Compound & Space group & Functional & Remark & Result \\
\hline
InCr5S8 (indium chromium sulfide) & C2/m & r2SCAN & - & m_e*[010] 0.82 m₀; conduction-band effective mass at 12° from [101] 3.0 m₀; effective electron mass at 26° to the c direction 16 m₀ \\
Ca2GdMoO6 & P21/c & r2SCAN+U & - & average spin moment m_s per Gd site including the moments it induces 7 μ_B; average spin moment m_s per Mo site including the moments it induces 1 μ_B \\
MgMnScS4 (magnesium manganese scandium sulfide) & C2/c & r2SCAN & - & electron density-of-states effective mass 1.3 m₀; conduction band effective density of states N_c at 300 K 3.8e+19 cm^-3; energy separation to the next conduction band of the same spin 1.40 eV; effective hole mass 2.0 m₀; hole density-of-states effective mass 3.9 m₀; VB effective density of states at 300 K 2e+20 cm^-3 \\
intermetallic Ba2Rh3Sn5 & Ibam & r2SCAN & - & N(E_F) with SOC 0.56 per eV per atom \\
AcNpO5 (actinium neptunium oxide) & Immm & r2SCAN & - & electron effective mass along the a axis 44 m₀ \\
Am4Al6O12Te & I-43m & r2SCAN & - & ΔH_f -3.1 eV per atom \\
intermetallic Ir2Ga & Cmc21 & r2SCAN & - & density of states at the Fermi level 0.79 per eV per atom \\
intermetallic Ti3Fe2Ga & P4/mmm & r2SCAN & - & volume-specific absorption cross-section σ_abs/V of a small sphere in H₂O (400–700 nm) 11 μm²/μm³; volume-specific absorption cross-section σ_abs/V of a small sphere in H₂O (700–1350 nm) 4.2 μm²/μm³ \\
Rh2MoIn & P4/mmm & r2SCAN & - & ρ × λ (worst axis) 11.2 ×10⁻¹⁶ Ω m² \\
Ba2ZnF8 & C2/m & r2SCAN & - & separation of the two highest valence bands in the VBM spin channel 0.07 eV \\
NbNiTe5 & Cmcm & r2SCAN+rVV10 & - & Re ε_r at 633 nm wavelength 2.5; absorptive part ε_2 of the complex permittivity for 633 nm light 15 \\
intermetallic Ti2TaNi2Al5 & P4/mbm & r2SCAN & - & number of electrons in occupied 3d states per Ti atom 2.8; E_F-referenced center of mass of the occupied Ti 3d partial DOS -1.99 eV; number of electrons in occupied 5d states per Ta atom 4.4; E_F-referenced center of mass of the occupied Ta 5d partial DOS -2.35 eV; number of electrons in occupied 3d states per Ni atom 8.9; E_F-referenced center of mass of the occupied Ni 3d partial DOS -2.82 eV \\
intermetallic PdBe5 & F-43m & r2SCAN & - & reflectance at 450 nm 40 %; reflectance at 550 nm 52 %; reflectance at 633 nm 53 %; reflectance at 650 nm 52 % \\
CaMn6AlGe5 & Cm & r2SCAN & - & plasma frequency 1.84 eV; Fermi velocity v_F (rms) 2.31 ×10⁵ m/s; ρ_0λ product 36.0 ×10⁻¹⁶ Ω m²; minimum plasma energy ħω_p 1.36 eV; maximum plasma frequency 2.25 eV; ρλ along the most favorable axis 23.4 ×10⁻¹⁶ Ω m² \\
C20H24CdCl2N4O10 & P-1 & r2SCAN+rVV10 & - & mean net atomic charge of N from Bader analysis -1.31 e; mean net atomic charge of H from Bader analysis 0.09 e; mean net atomic charge of Cd from Bader analysis 1.36 e; mean net atomic charge of C from Bader analysis 0.30 e; mean net atomic charge of O from Bader analysis -1.08 e; mean net atomic charge of Cl from Bader analysis 3.29 e \\
Cs4PaU3O12 (cesium protactinium uranium oxide) & Im-3m & r2SCAN+U & - & mean Bader atomic volume of cesium 27.6 Å³; mean Bader atomic volume of protactinium 15.8 Å³; mean Bader atomic volume of uranium 15.5 Å³; mean Bader atomic volume of oxygen 14.0 Å³ \\
TiRb2At6 & Fm-3m & HSE06 & - & calculated E_g^dir 1.43 eV; calculated band gap including spin-orbit coupling 0.96 eV; calculated direct band gap with SOC 1.00 eV \\
K5OsO6 (potassium osmium oxide) & C2/m & HSE06 & - & calculated band gap E_g 1.5 eV \\
Sr2CaBiO6 (strontium calcium bismuth oxide) & C2/m & r2SCAN & - & total spin moment (SOC included) 1.00 μB per formula unit \\
Na2MgCrH6 (sodium magnesium chromium hydride) & P4/mmm & r2SCAN & - & mean atomic volume 11 A^3/atom \\
titanite-type CaGe2O5 & C2/c & r2SCAN & - & principal EFG component V_zz at the Ca site 5.42 ×10²¹ V/m²; η of the EFG at Ca 0.20; absolute value of the nuclear quadrupole coupling constant of calcium 5.35 MHz; Ca NQR frequency ν_NQR (highest line) 1.14 MHz \\
Mg3Zr2NbN6 (magnesium zirconium niobium nitride) & C2/m & r2SCAN & - & mean Bader atomic volume of magnesium 4.8 Å³; mean Bader atomic volume of zirconium 10.4 Å³; mean Bader atomic volume of niobium 10.4 Å³; mean Bader atomic volume of nitrogen 14.6 Å³ \\
K3Na3N2O8 & Pbcn & r2SCAN & - & m_e*[010] 0.46 m₀; electron effective mass along the a axis 0.55 m₀; effective mass of electrons along the crystallographic c axis 0.56 m₀ \\
BaMo6S8 & R-3 & r2SCAN & - & total solar absorptance of an opaque surface 64 %; T_vis of a 10 nm film 33 %; bandwidth of hyperbolic dispersion 0.00 eV; mean interband ε″ (800–2500 nm) 5.1 \\
Mg2Co3P (magnesium cobalt phosphide) & P63/mmc & r2SCAN & - & 3d-projected local density of states at the Fermi level per eV per cobalt atom 0.49; 3p-projected local density of states at the Fermi level per eV per phosphorus atom 0.20 \\
Ba3OSeS & P21/m & r2SCAN+rVV10 & - & mean Bader atomic volume of barium 29.5 Å³; mean Bader atomic volume of oxygen 18.0 Å³; mean Bader atomic volume of selenium 47.2 Å³; mean Bader atomic volume of sulfur 37.6 Å³ \\
intermetallic Nb14FePt & P4/mmm & r2SCAN & metallic, and in good metals electrons carry most of the heat & B/G 2.97; compressional wave velocity 5.33 km/s; transverse speed of sound 2.57 km/s; average speed of sound 2.89 km/s; T_D 332 K; minimum lattice thermal conductivity 0.87 W/m·K \\
Ti2TaB (titanium tantalum boride) & Cmcm & r2SCAN & - & mean atomic volume 14 A^3/atom \\
Tl4CrI6 & P4/mnc & HSE06 & - & maximum absolute local magnetic moment on Cr (atomic-sphere integration) 3.70 μ_B \\
CaYAsSe & R3m & r2SCAN+rVV10 shifted to the HSE06 gap & - & index of refraction at 589 nm for light polarized perpendicular to the c-axis 3.62; real part of the refractive index for E ∥ c at 589 nm 3.35 \\
MgCoRuP2 (magnesium cobalt ruthenium phosphide) & I-4m2 & r2SCAN & - & reflectance at 450 nm 37 %; reflectance at 550 nm 54 %; reflectance at 633 nm 56 %; reflectance at 650 nm 54 % \\
Na2CoV2O4F6·2H2O & P21/c & r2SCAN+U & - & ΔH_f -2.2 eV per atom \\